First-principles data

formula  space group  method  result
Ag2SeS3Ta2O14  Pm  HSE06+D3  density 5.153 g/cm³; mean distance to the nearest neighbour 1.703 Å; lattice constant a 6.762 Å; lattice constant b 7.170 Å; lattice constant c 6.855 Å; β of the conventional cell 108.7 °
Sn4Se3S2  Cm  r2SCAN  density 5.407 g/cm³; mean distance to the nearest neighbour 2.740 Å; lattice constant a 12.88 Å; lattice constant b 5.735 Å; lattice constant c 9.115 Å; β of the conventional cell 135.0 °
ordered Sn0.25Ge0.25Si0.5O2  P1  r2SCAN  density 3.328 g/cm³; mean distance to the nearest neighbour 1.650 Å; lattice constant a 4.946 Å; lattice constant b 5.228 Å; lattice constant c 8.563 Å; mean distance from Ge to its 4 nearest neighbours 1.735 Å
ordered Cu2ZnSi0.5Ge0.5Se4  Amm2  PBEsol  density 5.486 g/cm³; mean distance to the nearest neighbour 2.365 Å; lattice constant a 7.833 Å; lattice constant b 7.824 Å; lattice constant c 11.04 Å; mean distance from Ge to its 4 nearest neighbours 2.413 Å